Calculations on CsKZrF6 (F-43m) with HSE06 yield a computed bandgap energy of 9.30 eV.